Computed values

H/Ge(100)-(2×1) at 1 ML coverage (one H on each dimerized Ge), band of the Ge-H stretch of GeH bonded to three Ge (2 modes per cell) at the reacting site before the step Ge-H* + HfCl4 → Ge-HfCl3* + HCl, supercell cross-section 1.3 nm² by GGA-PBEsol (remark: not checked against measurements) → infrared intensity per cell for polarization perpendicular to the surface 44 km/mol
SiO2(101) (α-cristobalite, 4.9 single silanols/nm²), band of the O-H stretch of weakly hydrogen-bonded OH bonded to Si (one mode per cell) at the reacting site after the step O-H* + SiMe2(NMe2)2 → O-SiMe(NMe2)2* + CH4, supercell cross-section 1.6 nm² by rev-vdW-DF2 (remark: not checked against measurements; the product may have lower forms) → infrared intensity per cell for polarization perpendicular to the surface 8.6 km/mol
clean, 2×1-reconstructed (001) face of silicon, band of the Si-H stretch of SiH bonded to three Si (one mode per cell) at the reacting site after the step Si2H6(g) → Si2H5* + H* (at neighbouring atoms of two dimers in one row (bare Si and bare Ge)), supercell cross-section 2.4 nm² by GGA-PBEsol (remark: not checked against measurements; the product may have lower forms) → infrared intensity per cell for polarization perpendicular to the surface 9.1 km/mol
(-111) facet of monoclinic HfO2 hydroxylated to 2.3 terminal and 2.3 bridging OH sites per nm², band of the bend of OH bonded to two Hf (the lower in wavenumber of 2 such; one mode per cell) at the reacting site before the step O-H* + ZnEt2 → O-ZnEt* + C2H6, supercell cross-section 1.3 nm² by r²SCAN+rVV10 (remark: not checked against measurements) → infrared intensity per cell for polarization perpendicular to the surface 34 km/mol
Si0.5Ge0.5(100)-(2×1):H (one H bonded to each dimer atom), band of the bend of SiH bonded to two Ge and Si (mixed with the bend of SiH bonded to three Ge; 5 modes per cell), supercell cross-section 1.2 nm² by GGA-PBEsol (remark: not checked against measurements; one random arrangement of the alloy; rough, from few k-points) → in-plane infrared intensity Ix + Iy per cell 2300 km/mol
β-Si3N4(0001) surface terminated with 6.0 NH2 and 6.0 NH per nm², band of the scissor of CH2 bonded to C and N (mixed with the antisymmetric deformation of CH3 bonded to N; 2 modes per cell) at the reacting site after the step N-H* + Hf(NEtMe)4 → N-Hf(NEtMe)3* + HNEtMe, supercell cross-section 1.5 nm² by rev-vdW-DF2 (remark: not checked against measurements; the product may have lower forms) → infrared intensity per cell for polarization perpendicular to the surface 0.2 km/mol
clean Ru(0001) surface, band of the in-plane vibration of H bonded to three Ru (the lower in wavenumber of 2 such; one mode per cell) at the reacting site after the step EtSH → SEt* + H* (EtSH dissociates at a bond to H), supercell cross-section 1.0 nm² by GGA-PBEsol (remark: not checked against measurements; the product may have lower forms) → infrared intensity per cell for polarization perpendicular to the surface 0.0 km/mol
4H-SiC(0001) passivated with one OH group per surface silicon, band of the bend of OH bonded to Si (the lower in wavenumber of 2 such; 11 modes per cell), supercell cross-section 1.0 nm² by r²SCAN+rVV10 (remark: not checked against measurements; an idealized termination) → infrared intensity per cell for polarization perpendicular to the surface 0.0 km/mol
AlN(10-10), with one NH2 on each top Al and one H on each top N, band of the Al-N stretch of NH2 bonded to Al (mixed with the motion of the slab's own bonds; one mode per cell) at the reacting site after the step N-H* + MoO2Cl2 → N-MoO2Cl* + HCl, 0.9 nm² cell by r²SCAN+rVV10 (remark: not checked against measurements; the product may have lower forms) → infrared intensity per cell for polarization perpendicular to the surface 9.7 km/mol
hydroxylated α-Al2O3(0001) (15.3 bridging OH/nm²), band of the O-H stretch of OH bonded to two Al (the lower in wavenumber of 2 such; 7 modes per cell), supercell cross-section 1.4 nm² by GGA-PBEsol (remark: not checked against measurements; rough, from few k-points) → in-plane infrared intensity Ix + Iy per cell 180 km/mol